Relaxed structures from a DFT study of these cases:
- bis(cyclopentadienyl)dimethylhafnium adsorbed on a full inhibitor layer of acetic acid (bound by AcOH → C2H3O2* + ½ H2; 7.6 per nm²) on bare Ru(0001)
- the reaction [C2H3O2]* + HfCp2Me2 → Me* + [C2H3O2]Hf(C5H5)2Me* (HfCp2Me2 = bis(cyclopentadienyl)dimethylhafnium) at a full inhibitor layer of acetic acid (bound by AcOH → C2H3O2* + ½ H2; 7.6 per nm²) on bare Ru(0001)
- the reaction HfCp2Me2 → C12H15Hf* + H* (by C-H scission; HfCp2Me2 = bis(cyclopentadienyl)dimethylhafnium) at a full inhibitor layer of acetic acid (bound by AcOH → C2H3O2* + ½ H2; 7.6 per nm²) on bare Ru(0001)
- the reaction HfCp2Me2 → Hf(C5H5)Me2* + C5H5* (HfCp2Me2 = bis(cyclopentadienyl)dimethylhafnium) at a full inhibitor layer of acetic acid (bound by AcOH → C2H3O2* + ½ H2; 7.6 per nm²) on bare Ru(0001)
- bis(cyclopentadienyl)dimethylhafnium adsorbed on a full inhibitor layer of acetic acid (bound by AcOH → C2H3O2* + ½ H2; 7.6 per nm²), less one molecule per cell, on bare Ru(0001)
- the reaction [C2H3O2]* + HfCp2Me2 → Me* + [C2H3O2]Hf(C5H5)2Me* (HfCp2Me2 = bis(cyclopentadienyl)dimethylhafnium) at a full inhibitor layer of acetic acid (bound by AcOH → C2H3O2* + ½ H2; 7.6 per nm²), less one molecule per cell, on bare Ru(0001)
- the reaction HfCp2Me2 → C12H15Hf* + H* (by C-H scission; HfCp2Me2 = bis(cyclopentadienyl)dimethylhafnium) at a full inhibitor layer of acetic acid (bound by AcOH → C2H3O2* + ½ H2; 7.6 per nm²), less one molecule per cell, on bare Ru(0001)
- the reaction HfCp2Me2 → Hf(C5H5)Me2* + C5H5* (HfCp2Me2 = bis(cyclopentadienyl)dimethylhafnium) at a full inhibitor layer of acetic acid (bound by AcOH → C2H3O2* + ½ H2; 7.6 per nm²), less one molecule per cell, on bare Ru(0001)

They can include metastable forms and reference structures, such as a clean host or a free molecule. Learned potentials proposed many of the starting structures, and made any amorphous part.

A slab (C34H49HfO22Ru100), relaxed in r2SCAN+rVV10 with the first 50 atoms held:
206
Lattice="13.485 0 0 -6.7425 11.6784 0 0 0 30" pbc="T T F"
Ru 0 1.557 6
Ru 2.697 1.557 6
Ru 5.394 1.557 6
Ru 8.091 1.557 6
Ru 10.788 1.557 6
Ru -1.349 3.893 6
Ru 1.348 3.893 6
Ru 4.045 3.893 6
Ru 6.742 3.893 6
Ru 9.439 3.893 6
Ru -2.697 6.229 6
Ru 0 6.229 6
Ru 2.697 6.229 6
Ru 5.394 6.229 6
Ru 8.091 6.229 6
Ru -4.046 8.564 6
Ru -1.349 8.564 6
Ru 1.348 8.564 6
Ru 4.045 8.564 6
Ru 6.742 8.564 6
Ru -5.394 10.9 6
Ru -2.697 10.9 6
Ru 0 10.9 6
Ru 2.697 10.9 6
Ru 5.394 10.9 6
Ru 1.348 0.779 8.126
Ru 4.045 0.779 8.126
Ru 6.742 0.779 8.126
Ru 9.439 0.779 8.126
Ru 12.136 0.779 8.126
Ru 0 3.114 8.126
Ru 2.697 3.114 8.126
Ru 5.394 3.114 8.126
Ru 8.091 3.114 8.126
Ru 10.788 3.114 8.126
Ru -1.349 5.45 8.126
Ru 1.348 5.45 8.126
Ru 4.045 5.45 8.126
Ru 6.742 5.45 8.126
Ru 9.439 5.45 8.126
Ru -2.697 7.786 8.126
Ru 0 7.786 8.126
Ru 2.697 7.786 8.126
Ru 5.394 7.786 8.126
Ru 8.091 7.786 8.126
Ru -4.046 10.121 8.126
Ru -1.349 10.121 8.126
Ru 1.348 10.121 8.126
Ru 4.045 10.121 8.126
Ru 6.742 10.121 8.126
Ru -0.004 1.555 10.246
Ru 2.687 6.222 10.245
Ru -4.047 8.547 10.231
Ru 6.746 8.57 10.241
Ru -5.396 10.895 10.229
Ru -2.671 10.909 10.231
Ru 5.389 10.903 10.249
Ru 2.705 1.553 10.256
Ru 5.397 1.556 10.263
Ru 8.086 1.559 10.255
Ru 10.792 1.563 10.261
Ru -1.349 3.889 10.257
Ru 1.35 3.896 10.251
Ru 4.052 3.89 10.25
Ru 6.743 3.895 10.266
Ru 9.439 3.889 10.269
Ru -2.708 6.223 10.253
Ru -0.001 6.227 10.254
Ru 5.394 6.228 10.255
Ru 8.086 6.225 10.262
Ru -1.35 8.567 10.255
Ru 1.351 8.565 10.25
Ru 4.047 8.571 10.254
Ru 0.001 10.898 10.262
Ru 2.698 10.9 10.26
Ru 1.347 0.76 12.25
Ru 4.044 0.826 12.341
Ru 6.772 0.753 12.304
Ru 9.472 0.791 12.296
Ru 12.13 0.773 12.301
Ru 0.035 3.09 12.291
Ru 2.677 3.121 12.287
Ru 5.389 3.083 12.306
Ru 8.093 3.124 12.303
Ru 10.815 3.14 12.311
Ru -1.37 5.432 12.281
Ru 9.396 5.446 12.318
Ru 1.335 5.467 12.3
Ru 4.043 5.453 12.273
Ru 6.687 5.48 12.32
Ru -2.68 7.775 12.293
Ru 0.025 7.769 12.287
Ru 2.731 7.796 12.279
Ru 5.409 7.801 12.258
Ru 8.051 7.815 12.317
Ru -4.111 10.061 12.263
Ru -1.338 10.066 12.334
Ru 1.338 10.132 12.299
Ru 4.055 10.093 12.304
Ru 6.76 10.152 12.309
H -2.867 10.878 13.125
C -5.088 9.588 13.962
O -1.431 5.294 14.338
O 4.122 5.463 14.32
O 0.189 7.604 14.338
O -2.559 7.885 14.345
O 2.955 7.901 14.348
O 6.898 0.553 14.355
O 9.703 0.836 14.357
O 11.947 0.751 14.37
O 4.14 0.995 14.415
O 0.266 2.914 14.365
O 5.322 2.901 14.373
O 2.494 3.116 14.359
O 8.133 3.296 14.357
O 11.006 3.318 14.401
O 9.141 5.307 14.398
O 1.275 5.642 14.371
O 6.356 5.591 14.425
O -1.439 9.826 14.424
O 4.023 9.864 14.391
O 1.26 10.28 14.376
C -6.074 10.522 14.462
H -5.919 11.604 14.504
C 8.116 8.311 14.584
H 8.81 7.489 14.693
C 10.823 0.807 14.936
C 1.391 2.936 14.938
C -1.9 4.297 14.946
C 8.552 4.327 14.943
C 5.21 5.486 14.948
C 0.748 6.642 14.929
C 3.507 8.86 14.949
C 0.685 11.249 14.943
C 4.756 1.945 14.972
C -2.049 8.862 14.962
C 7.03 8.528 15.506
C 6.636 9.844 15.46
H 5.87 10.329 16.041
H 6.621 7.757 16.143
C 10.798 0.821 16.438
C 1.43 2.665 16.414
C -1.737 4.315 16.438
C 8.359 4.381 16.432
C 5.105 5.414 16.446
C 0.757 6.717 16.429
C 0.6 11.252 16.44
C 4.817 1.942 16.471
C 3.566 8.769 16.45
C -2.211 8.897 16.45
H 1.995 1.746 16.592
H 7.59 3.669 16.726
H -0.677 4.402 16.663
H 4.059 5.346 16.738
H 8.082 5.395 16.719
H 1.097 7.706 16.731
H -2.83 9.757 16.72
H -0.446 11.343 16.729
H 7.88 0.44 16.829
H 11.779 1.076 16.833
H 10.047 1.532 16.782
H 5.853 2.08 16.781
H 0.424 2.555 16.81
H 4.233 2.781 16.85
H 5.644 4.541 16.803
H -2.233 5.198 16.846
H -0.264 6.598 16.791
H 3.423 7.741 16.771
H -2.682 7.982 16.8
H 4.516 9.152 16.818
H 3.769 11.508 16.795
H 4.412 1.02 16.876
H 11.351 3.415 16.898
H 1.949 3.476 16.928
H 9.288 4.123 16.938
H 1.396 5.948 16.859
H 5.556 6.294 16.903
H -1.239 9.028 16.925
H 2.769 9.383 16.873
H 1.01 10.337 16.859
H 0.234 0.406 17.904
O -4.035 11.447 17.99
H 9.664 6.446 18.067
H 6.462 10.459 18.428
H 5.971 7.985 18.45
C -4.911 10.828 18.538
C -6.34 11.286 18.62
H 7.036 5.548 18.852
C -3.543 6.577 19.118
H -2.534 7.01 19.133
O -4.669 9.675 19.173
C 6.261 7.565 19.403
H 9.995 5.579 19.566
C 6.825 6.283 19.613
H -6.532 11.657 19.631
Hf 8.592 7.994 20.129
C 6.18 8.217 20.658
H 5.806 9.216 20.83
C 7.088 6.146 20.994
H 7.547 5.29 21.467
C 6.692 7.337 21.642
H -2.852 8.71 21.789
C -3.857 8.345 22.04
H -3.737 7.436 22.639
H 6.777 7.544 22.697
H -4.321 9.098 22.684

A slab (C34H49HfO22Ru100), relaxed in r2SCAN+rVV10 with the first 50 atoms held:
206
Lattice="13.485 0 0 -6.7425 11.6784 0 0 0 30" pbc="T T F"
Ru 0 1.557 6
Ru 2.697 1.557 6
Ru 5.394 1.557 6
Ru 8.091 1.557 6
Ru 10.788 1.557 6
Ru -1.349 3.893 6
Ru 1.348 3.893 6
Ru 4.045 3.893 6
Ru 6.742 3.893 6
Ru 9.439 3.893 6
Ru -2.697 6.229 6
Ru 0 6.229 6
Ru 2.697 6.229 6
Ru 5.394 6.229 6
Ru 8.091 6.229 6
Ru -4.046 8.564 6
Ru -1.349 8.564 6
Ru 1.348 8.564 6
Ru 4.045 8.564 6
Ru 6.742 8.564 6
Ru -5.394 10.9 6
Ru -2.697 10.9 6
Ru 0 10.9 6
Ru 2.697 10.9 6
Ru 5.394 10.9 6
Ru 1.348 0.779 8.126
Ru 4.045 0.779 8.126
Ru 6.742 0.779 8.126
Ru 9.439 0.779 8.126
Ru 12.136 0.779 8.126
Ru 0 3.114 8.126
Ru 2.697 3.114 8.126
Ru 5.394 3.114 8.126
Ru 8.091 3.114 8.126
Ru 10.788 3.114 8.126
Ru -1.349 5.45 8.126
Ru 1.348 5.45 8.126
Ru 4.045 5.45 8.126
Ru 6.742 5.45 8.126
Ru 9.439 5.45 8.126
Ru -2.697 7.786 8.126
Ru 0 7.786 8.126
Ru 2.697 7.786 8.126
Ru 5.394 7.786 8.126
Ru 8.091 7.786 8.126
Ru -4.046 10.121 8.126
Ru -1.349 10.121 8.126
Ru 1.348 10.121 8.126
Ru 4.045 10.121 8.126
Ru 6.742 10.121 8.126
Ru 0.001 1.563 10.248
Ru 2.69 6.226 10.246
Ru 5.393 6.221 10.244
Ru -4.04 8.556 10.25
Ru 4.044 8.563 10.242
Ru 6.75 8.559 10.22
Ru -5.396 10.901 10.245
Ru 5.394 10.911 10.244
Ru 2.703 1.554 10.257
Ru 5.399 1.552 10.262
Ru 8.093 1.559 10.263
Ru 10.79 1.56 10.26
Ru -1.35 3.893 10.254
Ru 1.35 3.898 10.253
Ru 4.053 3.887 10.25
Ru 6.747 3.893 10.257
Ru 9.433 3.9 10.277
Ru -2.712 6.222 10.265
Ru -0.005 6.23 10.254
Ru 8.096 6.221 10.268
Ru -1.351 8.564 10.259
Ru 1.351 8.568 10.254
Ru -2.697 10.897 10.259
Ru -0.002 10.901 10.264
Ru 2.696 10.905 10.261
Ru 1.349 0.742 12.282
Ru 4.068 0.786 12.306
Ru 6.78 0.757 12.307
Ru 9.485 0.8 12.316
Ru 12.139 0.776 12.291
Ru 0.035 3.111 12.29
Ru 2.677 3.122 12.287
Ru 5.4 3.078 12.301
Ru 8.09 3.115 12.288
Ru 10.798 3.144 12.296
Ru -1.37 5.446 12.282
Ru 4.049 5.449 12.269
Ru 6.707 5.445 12.315
Ru 1.34 5.481 12.297
Ru -2.701 7.795 12.297
Ru 0.025 7.773 12.289
Ru 2.737 7.803 12.284
Ru 5.444 7.804 12.252
Ru 8.057 7.805 12.286
Ru -4.079 10.131 12.294
Ru -1.371 10.095 12.308
Ru 1.34 10.134 12.303
Ru 4.055 10.096 12.287
Ru 6.73 10.069 12.262
Ru 9.391 5.461 12.36
C 6.765 8.527 14.036
O 1.342 0.516 14.348
O -1.449 5.313 14.336
O 4.148 5.453 14.317
O 0.169 7.633 14.349
O -2.639 7.955 14.348
O 6.953 0.577 14.382
O 12.011 0.729 14.356
O 9.765 0.836 14.4
O 4.183 0.926 14.389
O 5.329 2.857 14.379
O 0.251 3.073 14.359
O 2.49 3.126 14.357
O 10.968 3.339 14.361
O 6.393 5.485 14.396
O 1.298 5.695 14.374
O 2.977 7.94 14.365
H 5.906 7.953 14.431
H 7.682 8.054 14.449
O -1.506 9.896 14.379
O 4.089 9.883 14.382
O -4.281 10.254 14.386
O 1.272 10.278 14.382
H 6.683 9.549 14.451
H 8.605 3.152 14.603
O 9.141 5.67 14.781
C 10.901 0.774 14.949
C 1.373 3.055 14.932
C -1.907 4.294 14.913
C 5.244 5.421 14.924
C 0.777 6.696 14.931
C -2.076 8.916 14.933
C 3.582 8.876 14.947
C -4.887 11.21 14.942
C 4.771 1.881 14.958
C 0.739 11.263 14.956
H 7.185 3.472 15.617
C 8.268 3.564 15.56
C 8.678 4.996 15.692
C 1.391 2.947 16.431
H 8.721 2.967 16.356
C -1.775 4.258 16.396
C 5.193 5.365 16.415
C 0.869 6.808 16.428
C 3.773 8.756 16.437
C -2.084 8.892 16.436
C -5.066 11.143 16.432
C 10.933 0.72 16.452
C 4.836 1.88 16.46
C 0.707 11.269 16.458
H 0.825 0.068 16.737
H 2.157 2.237 16.732
H -0.791 4.613 16.691
H 1.14 7.831 16.687
H 4.768 9.106 16.714
H -5.208 10.109 16.735
H 7.908 0.508 16.83
H 11.928 0.963 16.82
H 5.872 1.997 16.777
H 0.422 2.628 16.807
H 4.271 2.728 16.847
H 11.547 3.254 16.774
H 5.803 4.542 16.778
H -2.525 4.934 16.801
H 4.167 5.258 16.762
H 1.603 6.112 16.828
H 5.632 6.282 16.801
H 3.627 7.726 16.753
H -2.618 8.009 16.787
H -1.056 8.88 16.8
H -2.564 9.8 16.805
H -0.332 11.251 16.784
H 3.937 11.386 16.766
H 4.435 0.953 16.866
H 10.19 1.397 16.873
H 1.646 3.92 16.855
O 8.546 5.489 16.928
H -0.112 6.604 16.861
H 7.177 8.033 16.901
H 1.226 10.403 16.863
H -4.17 11.523 16.926
H 3.043 9.383 16.953
C 7.267 7.993 17.978
H -4.178 8.837 18.332
H 10.285 3.447 18.54
H -1.97 5.858 18.513
H 5.357 7.065 18.639
C 8.407 8.393 18.729
H 5.742 4.77 18.941
Hf 8.367 5.934 18.876
C 6.324 7.471 18.881
H 6.968 3.501 18.98
C -2.671 5.498 19.249
C 10.179 4.229 19.274
C 6.704 4.492 19.372
C 8.127 8.156 20.097
C 6.862 7.554 20.189
C 9.36 4.18 20.418
H 6.547 4.374 20.449
C -3.097 6.219 20.381
H -2.773 7.213 20.642
H 8.737 3.352 20.713
H -4.704 8.377 20.925
C 9.474 5.414 21.098
H 6.375 7.221 21.093
H 8.953 5.691 22.003
